DFT results

DFT-LDA run on double perovskite Sr2AlNbO6, sodium substituting for niobium (Na_Nb), on 1 of 4 sublattice sites (remark: doubtful: the moment doesn't fit the electron count, so bands are partly filled on this k-mesh) finished: total spin moment ms of the cell = 2.995 Bohr magnetons, largest single-site spin moment (m_max) = 0.259 Bohr magnetons
DFT (PBEsol) run on rhombohedral K2TlGaF6 (R-3), sulfur substituting for fluorine (S_F), on 1 of 18 sublattice sites finished: total spin moment ms of the cell = 1 Bohr magnetons, largest single-site spin moment (m_max) = 0.424 Bohr magnetons
r2SCAN0 run on monoclinic MgCd3Zn2O6 (Cm), nickel substituting for zinc (Ni_Zn) (site 1 of 2), on 1 of 4 sublattice sites finished: total spin moment ms of the cell = 2 Bohr magnetons, largest single-site spin moment (m_max) = 1.744 Bohr magnetons
DFT (PBEsol) run on cubic MgFeRhPt (F-43m), silver substituting for rhodium (Ag_Rh), on 1 of 8 sublattice sites (remark: doubtful) finished: total spin moment ms of the cell = 31.51 Bohr magnetons
r2SCAN meta-GGA run on triclinic LuWO4Cl (P-1), neutral chlorine vacancy (V_Cl), 42-atom supercell finished: total spin moment ms of the cell = 1 Bohr magnetons, largest single-site spin moment (m_max) = 0.221 Bohr magnetons
PBEsol+SOC run on orthorhombic MgAl2O4 (Cmcm), carbon substituting for oxygen (C_O) (next to 3 Al), 6.25% C doping finished: total spin moment ms of the cell = 1.997 Bohr magnetons, largest single-site spin moment (m_max) = 0.722 Bohr magnetons, maximum absolute m_orb over all atomic sites = 0.001 Bohr magnetons
r2SCAN meta-GGA run on RbNaPtF6 (P312), neutral H interstitial, 27-atom cell finished: total spin moment ms of the cell = 1 Bohr magnetons, largest single-site spin moment (m_max) = 0.637 Bohr magnetons
r2SCAN+D3(BJ)-ATM run on La4Zr3O12 (R-3), neutral Zr vacancy (site 1 of 2), 38-atom cell finished: total spin moment ms of the cell = 4 Bohr magnetons, largest single-site spin moment (m_max) = 0.621 Bohr magnetons
r2SCAN meta-GGA run on tetragonal SrAcO2I (I4mm), sulfur substituting for iodine (S_I), on 1 of 5 sublattice sites finished: total spin moment ms of the cell = 1 Bohr magnetons, largest single-site spin moment (m_max) = 0.475 Bohr magnetons
SCAN run on Pb7S2Se2Te3 (C2/m), neutral Li interstitial, 42-atom cell (remark: doubtful) finished: total spin moment ms of the cell = 0.375 Bohr magnetons, largest single-site spin moment (m_max) = 0.035 Bohr magnetons
HSE12s run on hexagonal Ba3FeN3 (P63/m), sulfur substituting for nitrogen (S_N), on 1 of 12 sublattice sites finished: total spin moment ms of the cell = 0.973 Bohr magnetons
r2SCAN+rVV10 run on cotunnite HfO2 (Pnma), magnesium substituting for hafnium (Mg_Hf), on 1 of 8 sublattice sites finished: total spin moment ms of the cell = 2 Bohr magnetons, largest single-site spin moment (m_max) = 0.549 Bohr magnetons
PBEsol+U+SOC run on tetragonal Na4NpO5 (I4/m), nitrogen substituting for oxygen (N_O) (6-fold site), on 1 of 15 sublattice sites (remark: doubtful: the moment doesn't fit the electron count, so bands are partly filled on this k-mesh) finished: total spin moment ms of the cell = 3.066 Bohr magnetons, largest single-site spin moment (m_max) = 0.934 Bohr magnetons, maximum absolute m_orb over all atomic sites = 0.833 Bohr magnetons
DFT (PBEsol) run on monoclinic Cs2HfF4Cl2 (C2/m), neutral fluorine vacancy (V_F), 36-atom supercell finished: total spin moment ms of the cell = 1 Bohr magnetons
DFT (PBEsol) run on monoclinic ordered In0.25Al0.75N (Pm), carbon substituting for nitrogen (C_N) (site 2 of 8), on 1 of 16 sublattice sites (remark: doubtful) finished: total spin moment ms of the cell = 0.333 Bohr magnetons, largest single-site spin moment (m_max) = 0.121 Bohr magnetons
DFT-LDA run on monoclinic ordered MoS0.25SeTe0.75 (Cm), neutral selenium vacancy (V_Se) (site 2 of 4), 24-atom supercell finished: total spin moment ms of the cell = 0.001 Bohr magnetons, largest single-site spin moment (m_max) = 0.001 Bohr magnetons
revPBE0 run on orthorhombic MgNiO2 (Pmmm), copper substituting for nickel (Cu_Ni), on 1 of 8 sublattice sites finished: total spin moment ms of the cell = 1 Bohr magnetons, largest single-site spin moment (m_max) = 1.701 Bohr magnetons
HSE06+D3(BJ) run on Ga7AlTe4Se4 (P3m1), Pb substituting for Ga (site 5 of 7), 1 in 21 (remark: doubtful) finished: total spin moment ms of the cell = 1 Bohr magnetons
r2SCAN+rVV10 run on Ruddlesden-Popper K3Ni2F7, selenium substituting for fluorine (Se_F) (site 3 of 3), on 1 of 14 sublattice sites (remark: not the ground state; doubtful: the moment doesn't fit the electron count, so bands are partly filled on this k-mesh) finished: total spin moment ms of the cell = 8.876 Bohr magnetons, largest single-site spin moment (m_max) = 1.764 Bohr magnetons
mBEEF run on hexagonal GaAl2As3 (P63mc), germanium substituting for arsenic (Ge_As) (next to 4 Al), on 1 of 24 sublattice sites (remark: doubtful: the moment doesn't fit the electron count, so bands are partly filled on this k-mesh) finished: total spin moment ms of the cell = 0.556 Bohr magnetons, largest single-site spin moment (m_max) = 0.135 Bohr magnetons
r2SCAN+rVV10 run on trigonal Cs2LaLuS4 (P-3m1), neutral hydrogen interstitial defect (H_i), 32-atom supercell finished: total spin moment ms of the cell = 1 Bohr magnetons, largest single-site spin moment (m_max) = 0.155 Bohr magnetons
mBJ run on NiTeO4 (P-1), neutral O interstitial, 36-atom cell finished: total spin moment ms of the cell = 0.000 Bohr magnetons, largest single-site spin moment (m_max) = 1.807 Bohr magnetons
DFT (PBEsol) run on rhombohedral InGa5AlAs7 (R3m), neutral arsenic vacancy (V_As) (site 4 of 7), 42-atom supercell (remark: doubtful) finished: total spin moment ms of the cell = 0.088 Bohr magnetons, largest single-site spin moment (m_max) = 0.010 Bohr magnetons
optB88-vdW run on scheelite ZrGeO4, lanthanum substituting for zirconium (La_Zr), on 1 of 4 sublattice sites finished: total spin moment ms of the cell = 0.994 Bohr magnetons, largest single-site spin moment (m_max) = 0.183 Bohr magnetons
BLYP run on monoclinic Sr2LuBiO6 (C2/m), cadmium substituting for lutetium (Cd_Lu), on 1 of 4 sublattice sites (remark: doubtful: the moment doesn't fit the electron count, so bands are partly filled on this k-mesh) finished: total spin moment ms of the cell = 0.836 Bohr magnetons, largest single-site spin moment (m_max) = 0.082 Bohr magnetons
HSE06 hybrid DFT run on orthorhombic Mg2VO3 (Immm), neutral vanadium vacancy (Vac_V), 48-atom supercell finished: total spin moment ms of the cell = 1 Bohr magnetons, largest single-site spin moment (m_max) = 2.347 Bohr magnetons
r2SCAN meta-GGA run on monoclinic Cu2CoCrO4 (C2/m), gallium substituting for chromium (Ga_Cr), on 1 of 4 sublattice sites finished: total spin moment ms of the cell = 3 Bohr magnetons, largest single-site spin moment (m_max) = 2.537 Bohr magnetons
r2SCAN meta-GGA run on zircon-type LuVO4, tantalum substituting for lutetium (Ta_Lu), on 1 of 6 sublattice sites finished: total spin moment ms of the cell = 2 Bohr magnetons
r2SCAN+D3(BJ)-ATM run on CaOCl, neutral chlorine vacancy (V_Cl) in a sheet, 24-atom supercell finished: total spin moment ms of the cell = 1 Bohr magnetons, largest single-site spin moment (m_max) = 0.496 Bohr magnetons
WC run on rhombohedral Cs4NiAs2 (R-3m), neutral cesium vacancy (V_Cs) (4-fold site), 28-atom supercell finished: total spin moment ms of the cell = 7 Bohr magnetons, largest single-site spin moment (m_max) = 0.837 Bohr magnetons
N12 run on SnC2O4 (C2/c), P substituting for C, 1 in 12 finished: total spin moment ms of the cell = 1.001 Bohr magnetons, largest single-site spin moment (m_max) = 0.196 Bohr magnetons
DFT (PBEsol) run on monoclinic WO3 (P21/c), Mg substituting for W (site 1 of 2), 1 in 8 (remark: doubtful: the moment doesn't fit the electron count, so bands are partly filled on this k-mesh) finished: total spin moment ms of the cell = 3.333 Bohr magnetons, largest single-site spin moment (m_max) = 0.696 Bohr magnetons